{"compound": "MgSnIn4Se8", "space_group": "R3m", "system": "neutral Mg-on-In antisite (4-fold site), 28-atom cell", "method": "HSE06", "average DOS within approximately ±0.4 eV of the Fermi level [states/eV per atom]": 0.140}